Calculations on molybdenum trisulfide (MoS₃) (Imma) ((001) in-plane biaxial strain of +2%) with HSE06 (remark: without LO-TO splitting) yield a highest phonon wavenumber at q = 0 (without LO–TO splitting) of 463 1/cm.

Calculations on the Pd-Ag-Zn compound Pd₂AgZn (Fm-3m) (at a pressure of 8 GPa) with PBEsol (remark: without LO-TO splitting) yield a highest phonon wavenumber at q = 0 (without LO–TO splitting) of 225 1/cm.